First-principles data

Compound	Symmetry	Functional	Calculated bandgap energy [eV]
Cs₃Zr₂Cl₉	P6₃/mmc, no. 194	r2SCAN+rVV10	0.84